Formula & Space group & Case & Method & Atomic volume [Å3/atom] \\
\hline
Au$_2$In$_2$Sb & #164 & uniaxial strain ∥ [11$\bar{2}$0]: -3% & r²SCAN & 24 \\